Simulation summary

| crystal | space group | case | functional | remark | result |
|---|---|---|---|---|---|
| the gas-phase dissociative ionization e⁻ + SiH2I → SiHI + H⁺ + 2 e⁻ | - | - | PBE0-D3(BJ)//ωB97X-D3(BJ) | not checked against measurements | thermochemical threshold Eth(0 K) 16.21 eV |
| third intermediate in the aqueous cleavage of the Si-O bond of SiF3-OSi(OH)3 (a cluster model of SiO2) by water (helped by H2SO4) | - | 3 further explicit waters, etchant at 1 mol/L, its parts already together, associative path; at this point: adduct | ωB97M-V/SMD//B3LYP-D4 | - | WBI of the Si–O bond to the leaving group 0.41; IAO charge on the central Si atom 2.04 e; intrinsic atomic orbital (IAO) charge of the departing oxygen -0.89 e |
| cubic Mo | Im-3m, cubic | [0-11]-oriented step edge, as found on vicinal surfaces inclined toward (100), on the (211) face, no reconstruction, monolayer-high, from the (833) vicinal surface with 9.9 Å wide terraces | r²SCAN+rVV10 on rescaled PBEsol geometries | this method missed its lab check; depends on the convention for the terraces' area, here their perpendicular projection | ledge formation energy per edge repeat unit 501 meV; formation energy per unit length of step edge 112.5 meV/Å |
| Fe single atom + 2 V_Se2 (adjacent columns) in free-standing 1H-MoSe2 monolayer | - | adsorption configuration, supercell of 77 atoms excluding the adatom | HSE06+rVV10 on r²SCAN+rVV10 geometries | - | top filled electronic level, measured from the vacuum level on the side where the atom sits -5.47 eV; LUMO energy relative to the vacuum level on the atom's side -4.51 eV |
| monoclinic HfO2 | P21/c | interstitial N, net spin 0 μB at charge +1 and 1 μB at charge 0, in a metastable form at charge +1 | DD-r²SCAN | a lower electronic state was found; one vibration describes it poorly; from an extrapolated curve; such values missed their lab check | Huang–Rhys factor on the q = 0 potential energy surface, starting from the q = +1 structure 150 |
| amorphous SiO_x (x = 1.5) in a supercell of composition Si44O66 | - | reaction Si-O + H2O → Si-OH + H-O of one molecule with one Si-O bond, site selected as typical, Si–O distance 1.63 Å, first shell of 4 O for the attacked Si and 2 Si for the leaving O, Si–O–Si = 156° | r²SCAN+rVV10 | this method missed its lab check on reaction energies; the glass is a bond-switching model | ΔG_rxn (25 °C, each gas at 1 bar) 0.91 eV; ΔG_rxn (400 °C, each gas at 1 bar) 1.49 eV; ΔG_rxn (900 °C, each gas at 1 bar) 2.20 eV |
| single gas-phase pair of neutral S and Cd atoms | - | lowest state found, referenced to the free atoms | scalar-relativistic ωB97M-V | not checked against measurements | interatomic potential at 1.2 Å 46.36 eV; interatomic potential at 1.3 Å 30.16 eV; interatomic potential at 1.4 Å 19.36 eV; interatomic potential at 1.5 Å 12.04 eV; interatomic potential at 1.6 Å 7.096 eV; interatomic potential at 1.8 Å 1.624 eV |
| reaction SiHN(CH3)2* → N(CH3)2* + SiH* on hexagonal MoSi2(10-11) | - | - | non-spin-polarized r²SCAN+rVV10//rev-vdW-DF2 in VASP | the same calculation in rev-vdW-DF2 missed its lab check; these minima needn't be the lowest | activation barrier of the forward step, referenced to the local minimum just before the saddle point 0.282 eV; reverse Ea from the product-side minimum next to the TS 0.761 eV |
| a free-standing (110) film of 12 cation layers cut from anatase (I41/amd) TiO2 | - | with 1 H2O taken up on each face per 25 Å² cell | one-shot HSE06 on r²SCAN+rVV10 orbitals and geometries | this method missed its lab check; sensitive to the arrangement of H; the k-mesh can miss a band edge | ionisation energy from the bulk band edge (mean of both faces) 8.57 eV |
| bond scission in MoO(NH2)Cl4* to give MoOCl4* and NH2* on a β-Mo2N(001) slab terminated by Mo and N atoms | - | - | r²SCAN+rVV10//rev-vdW-DF2 | the same calculation in rev-vdW-DF2 missed its lab check; may include the slab's own magnetism; the barrier may be too low, as DFT didn't follow the whole path | energy barrier for the surface reaction from the adsorbed initial state 0.59 eV |
| bare Cu(100) | - | reaction MoF6 → MoF5* + F*, 1.01 nm² cell, gas at 10 Pa | transition-state theory on rev-vdW-DF2//r²SCAN+rVV10 | this method missed its lab check on sticking probabilities; the product can fall back, so it assumes a further step that takes 1 s | log₁₀ of the net reaction rate per surface site (s⁻¹) at 150 °C, side reactions ignored -9.0; log₁₀ of the net reaction rate per surface site (s⁻¹) at 250 °C, side reactions ignored -8.2; log₁₀ of the net reaction rate per surface site (s⁻¹) at 350 °C, side reactions ignored -8.6; log₁₀ of the net reaction rate per surface site (s⁻¹) at 450 °C, side reactions ignored -8.9 |
| wurtzite-structure AlN containing 4.17 at.% calcium and 4.17 at.% hafnium relative to total cations | - | 0 GPa, Al44Ca2Hf2N48 quasirandom supercell, single configuration | r²SCAN+rVV10 | - | average Bader charge per Al atom 2.50 e; average Bader charge per Ca atom 1.42 e; average Bader charge per Hf atom 2.34 e; average Bader charge per N atom -2.45 e |
| monoclinic ordered In0.125Al0.875N | Cm, monoclinic | substitutional As impurity at the Al site, alloy with ordered site occupancy, 2a crystallographic site with 4 adjacent nitrogen atoms, 1.91 Å away on average | DD-RSH-CAM | - | ε(2+/0) − Ev 3.43 eV; Ec − ε(2+/0) 1.80 eV |
| non-crystalline InGaZnO4 formed by cooling at 270 kelvin per picosecond | - | O atom (bonded to 1 In, 2 Ga and 1 Zn at 1.88 to 2.34 Å), quenched, defect-free, sample ID 5 | LAK on r²SCAN geometries | such values missed their lab check; a learned potential made the glass | C_Q(¹⁷O) -2.88 MHz |
| α-Al2O3 | R-3c | Si on Al's site next to interstitial H, charge 0 | r2SCAN | - | Bader charge of one Al atom 5.6 Å from the defect center 2.51 e |
| F_Co defect 3.8 Å beneath the Si-terminated (111) surface of CoSi2 | - | F moves off-site on relaxation | rev-vdW-DF2 | - | height of the fluorine atom over the uppermost atoms of the pristine surface -3.51 angstrom; F offset from the lattice site 1.07 angstrom; nearest-neighbor F–Si distance 1.81 angstrom; AIM atomic charge q_F -0.98 e; max. host atom displacement 0.48 angstrom |
| the aqueous cleavage of the Si-H bond of Si(OSiH3)(SiH3)(OH)-H (a cluster model of silicon with oxygen) by OH⁻ | - | 3 further explicit waters, etchant at 1 mol/L, associative path | LC-ωPBE-D3(BJ)/SMD//B3LYP-D4 | this method missed its lab check | largest free energy barrier at 25 °C measured from the reactants or any preceding minimum 47.4 kJ/mol; log10 of the Eyring rate constant per bond (s⁻¹) at 25 °C and 1 M etchant 4.5 |
| alpha-quartz SiO2 | P3221 | Pt on Si's site, charge +1, spin 1/2, about C2 symmetry, nucleus: Pt with 4 O at 1.83 to 1.89 Å, part of the defect and with the most spin | HSE06 | the ground state is unsure | atomic spin population (Voronoi partitioning) 0.418 electrons; s-orbital spin population in the atom's PAW sphere -0.003 electrons; site-projected net spin of p character (PAW sphere) 0.016 electrons; integrated d spin density inside the atomic PAW sphere 0.356 electrons |
| gas-phase ion-pair formation e⁻ + Zr(MeCp)2Me(OMe) → Zr(MeCp)2(OMe)⁺ + CH3⁻ + e⁻ | - | - | B2GP-PLYP-D3(BJ)//ωB97X-D3(BJ) | not checked against measurements | thermochemical threshold Eth(0 K) 7.93 eV |
| cubic Ag | Fm-3m, cubic | In-Zn complex formed by replacing two Ag atoms with one In and one Zn, cell with 108 lattice sites, actual separation 5.03 Å, nominal site separation 5.03 Å, 2 mutual host neighbours | r2SCAN | - | closest Zn-Ag contact 2.86 angstrom; displacement of Zn from the ideal lattice site 0.01 angstrom |
| Si | - | Zn at an interstitial site, net magnetization 0 μB (q = +2), 1 μB (q = +1) | DD-r²SCAN | - | ΔQ in the one-dimensional configuration coordinate diagram (+2/+1) 0.29 amu^½ Å; maximum atomic displacement between charge states +2 and +1 0.01 angstrom |
| bare ruthenium(0001) | - | reaction Ru(tmm)(CO)3 → C7H5O3Ru* + H* (by C-H scission; Ru(tmm)(CO)3 = tricarbonyl(trimethylenemethane)ruthenium) at a full inhibitor layer of trimethylamine (bound by NMe3 → C3H8N* + ½ H2; 3.2 per nm²), in-plane cell area 1.57 nm² | optB88-vdW//r²SCAN+rVV10 | not checked against measurements | apparent barrier (transition state vs. separated reactants) 0.81 eV; activation barrier from the adsorbed state 1.60 eV; ETS(inhibited) − ETS(uninhibited), each at its best site 3.54 eV; reaction energy to the adsorbed products, relative to the separated reactants 0.35 eV |
| amorphous multicomponent oxide with In, Ga and Zn cations in a mole ratio of 1:2:1 | - | O atom (neighbours Ga at 1.86 Å (which has 4 O), In at 2.13 Å (5 O), In at 2.23 Å (5 O), In at 2.31 Å (6 O); 2.62 Å from the defect) at an O vacancy (charge +2; the missing O was bonded to 1 In and 2 Ga; nearest metals Ga at 2.0 Å, In at 2.4 Å, Ga at 2.6 Å, Zn at 2.6 Å and In at 3.2 Å) | LAK on r²SCAN geometries | such values missed their lab check; a learned potential made the glass; includes a lasting rearrangement of the glass | C_Q(¹⁷O) 1.88 MHz; asymmetry parameter of the nuclear quadrupole interaction 0.81 |
| layered hexagonal AlN co-doped with 12.5 cat% Ca and 12.5 cat% Ge, held flat | - | 0 GPa, Al36Ca6Ge6N48 quasirandom supercell, single configuration | r2SCAN | not checked against measurements | energy difference from the wurtzite phase, E − E_wurtzite 281.3 meV per formula unit |